1. AlPdAg2Sc4 (R-3m, No. 166): AM05 (remark: doubtful: it includes the strain energy of another functional's geometry) formation energy -0.5 eV per atom
2. LuGaO3 (P63/mmc): WC (remark: doubtful: it includes the strain energy of another functional's geometry) formation energy -2.8 eV per atom
3. InCuPb2O3S (P4/nmm, No. 129): SG4 calculated smallest direct gap 0.594 eV
4. C14H4S12 (P21, No. 4): rVV10 m_e* 3.76 m_e
5. TaZrC2 (P-3m1, No. 164): HSE06 hybrid DFT V/N 12 Å3/atom
6. Co7Al (Fm-3m), +0.75% biaxial strain in the (001) plane: AM05 total magnetic moment per atom 1.1 μ_B/atom
7. chalcopyrite silver thioaluminate, under an applied pressure of 3 GPa: HSE12 calculated E_g 3.7 eV; vs observed: AgAlS2 (chalcopyrite, I-42d) at ambient pressure: band gap = 3.13 eV
8. Al3Fe5 (Cmmm, No. 65), -1.5% axial strain in the [001] direction: r2SCAN meta-GGA (remark: doubtful: it relaxed to a cell whose proportions differ from the given one's by over 8%) total magnetic moment per atom 1.5 μ_B/atom
9. Al2RhFe (P4/mmm, No. 123): DFT-LDA electronic DOS in a window of about ±0.2 eV centered on the Fermi energy 0.685 states/eV per atom, ⟨v_F⟩ 3.179 10⁵ m/s, spin polarization ratio near the Fermi energy -46.79 %, maximum local spin moment 0.393 Bohr magnetons
10. TaS2 (Fmm2), started as Fmm2: PET-OMat-S (machine-learned potential) (remark: doubtful: it includes the strain energy of another functional's geometry) formation energy -1.0 eV per atom; vs observed: TaS2 (phase not stated): formation enthalpy = -354 kJ/mol (298.15 K)
11. VMo3S8 (P63/mmc, No. 194): r2SCAN+rVV10 theoretical density 4.643 g cm⁻³, nearest-neighbor distance averaged over all atoms 2.370 Å, lattice parameter a 6.365 Å, c-axis lattice parameter 12.14 Å
12. ScTlF6 (R-3), on the lattice of InTlF6: r2SCAN meta-GGA (remark: doubtful) directionally averaged hole effective mass (harmonic mean) 5.636 m_e
13. C5H6O2 (P21/c, No. 14): DFT-LDA calculated smallest direct gap 2.749 eV
14. HfZrCu2Ga2 (P-6m2), -0.5% uniaxial strain along [0001]: DFT (PBEsol) electronic DOS in a window of about ±0.4 eV centered on the Fermi energy 0.666 states/eV per atom, strain-induced change in total energy 0.081 meV/atom, stress along the uniaxial loading direction (positive for tension) -0.403 GPa
15. SrSiV2O8 (P-3m1, No. 164): HSE06 hybrid DFT (remark: doubtful: the cell's symmetry or starting geometry may have kept it from a lower structure) calculated E_g 4.5 eV
16. Mg4Ge3Se5Te2 (R3m, No. 160), under biaxial strain of -2% in the (0001) plane: DFT-LDA calculated E_g 0.4 eV
17. Ni2Ag2In5Bi (P3m1), at 1 GPa: r2SCAN meta-GGA lattice parameter a 4.530 Å, c-axis lattice parameter 11.75 Å, theoretical density 8.874 g cm⁻³, nearest-neighbor distance averaged over all atoms 2.757 Å, shortest In–neighbor distance in the first coordination shell 2.633 Å, distance from In to its farthest first-shell neighbor 3.472 Å
18. ditantalum silicide (I4/mcm, No. 140), +2.4% axial strain in the [110] direction: DFT-LDA calculated E_g 0.0 eV; vs observed: unstrained Ta2Si (I4/mcm): band gap = 0 eV (metallic, no gap)
19. AlSc2YN4 (C2/m, No. 12): r2SCAN meta-GGA m_e* 0.32 m_e
20. PdSiS4 (P2/m, No. 10): rev-vdW-DF2 formation energy -0.5 eV per atom
21. SnTi2S6 (P-3m1, No. 164): rev-vdW-DF2 V/N 20 Å3/atom
22. Fe3PdTe8 (C2/m): MACE-MPA-0 (machine-learned potential) V/N 25 Å3/atom
23. Zr3TiTe8 (C2/m): r2SCAN+rVV10 electronic DOS in a window of about ±0.4 eV centered on the Fermi energy 0.336 states/eV per atom
24. CoSrNaH6 (F-43m, No. 216): r2SCAN meta-GGA formation energy -0.5 eV per atom